[r2SCAN] Ti5NbC3 in C2/m, No. 12: density = 5.09 g/cc, E_compound − E_competing phases = 57 meV per atom, cohesive energy = 6.55 eV/atom, DOS(EF) = 0.73 per eV per atom
[r2SCAN+rVV10] SrCa4O5 (10-110) surface in R-3m, No. 166: semilocal IP = 4.25 eV, semilocal EA = 0.31 eV
[the study of doping limits (r2SCAN+rVV10, against HSE06's band edges)] ZnInAsTe in R3m: n-type doping limit below the conduction band minimum = -0.10 eV, p-type Fermi-level pinning energy above the valence-band maximum = 0.06 eV
[r2SCAN+rVV10] Bi2MgTe4 in R-3m, No. 166: average volume per atom = 32.7 Å³/atom
[r2SCAN] SrZnGe (11-24) surface in P63/mmc, No. 194: surface energy γ = 0.88 J m⁻²
[HSE06+D3] B4 magnesium selenide: computed bandgap = 3.81 eV [observed: MgSe (zincblende, F-43m): band gap = 4.0 eV]
[HSE06] CrVO4-type VPO4 in Cmcm: formation energy from the elements = -2.58 eV/atom
[a learned potential, on slabs that it relaxed and DFT didn't] Ga2V4O9 in P-3c1, No. 165: weighted surface energy ⟨γ⟩ from the Wulff construction (slabs optimised with an ML potential, not with DFT) = 1.699 J m⁻², surface area share of the dominant form in the equilibrium morphology (slabs relaxed by ML potential, not DFT) = 45 %, flatness of the equilibrium crystal shape from slabs relaxed with a machine-learning potential rather than DFT = 1.09, elongation of the equilibrium crystal shape from slabs relaxed with a machine-learned potential rather than DFT = 1, ECS sphericity from MLFF-relaxed slabs without DFT relaxation = 0.95
[G0W0 from r2SCAN (with r2SCAN's spin-orbit coupling added)] Bi4GeSe7 in P-3m1, No. 164: computed Eg^dir (G0W0+SOC) = 0.33 eV, computed minimum direct gap minus fundamental gap from G0W0 with spin-orbit coupling = 0.00 eV
[r2SCAN+rVV10] SrHgSiSe4 (0 1 0) surface in Ama2, No. 40: surface energy γ = 0.54 J m⁻²
[r2SCAN+U] GeMoO4 in I41md: G = 111 GPa, E-modulus = 289 GPa
[r2SCAN] Y2Ir2O7 in Fd-3m: largest atomic magnetic moment = 0.50 μ_B, volume magnetization μ0M = 0.18 T, magnitude of the spin polarization at the Fermi level = 88 %, lowest energy among non-FM spin configurations, referenced to FM = 7 meV per magnetic atom
[DD-r2SCANH with spin-orbit coupling] HgCd3Te4 in P-43m, No. 215: computed bandgap = 1.00 eV [observed: Cd0.75Hg0.25Te (alloy, F-43m): optical gap = 1.03 eV (film, electrodeposited, annealed at 300 C, optical absorption)]
[r2SCAN] Ru2Be2Al in I4/mmm, No. 139: density = 7.25 g/cc, E_compound − E_competing phases = 260 meV per atom, cohesive energy = 5.11 eV/atom, DOS(EF) = 0.70 per eV per atom
[r2SCAN] molybdenum iron boride in P4/mbm, No. 127: density = 8.50 g/cc, E_compound − E_competing phases = -32 meV per atom, cohesive energy = 6.11 eV/atom, DOS(EF) = 0.38 per eV per atom [observed: density = 8.441 g/cm³]
[r2SCAN] PtIrO4 in Cmmm, No. 65: density = 11.56 g/cc, E_compound − E_competing phases = 29 meV per atom, cohesive energy = 4.79 eV/atom, DOS(EF) = 0.32 per eV per atom